Computed values

formula, symmetry, theory, formation energy [eV/atom]
RuCo6, C2/m, PBEsol, 0.1